Ca_Zn at the 180° (21-30) domain wall in wurtzite ZnO, IDB* domain wall, kink-to-kink distance 2½ cells, step carried by the kinks already present, charge state q = 0, planar defect density of 1 per 89 Å² of wall by PBEsol on r2SCAN+rVV10 geometries (remark: not checked against measurements) => energy barrier for the domain wall to step through the defect in the easier direction 0.365 eV, ΔE‡ of the domain-wall step through the defect, harder direction 0.370 eV, overall activation energy for the domain wall to cross the defect, easier direction 0.585 eV, overall barrier to wall passage through the defect, higher-barrier direction 0.625 eV, energy barrier for moving the defect-free domain wall over the same wall area 0.482 eV